[PBE+D3(BJ)] CdI2-type vanadium ditelluride, isolated sheet, 5 layers thick: cleavage energy = 0.66 J/m2
[HSE06] Mg3NiO4 (space group Pm-3m) (remark: not the ground state; doubtful): net moment = 0.25 μB/atom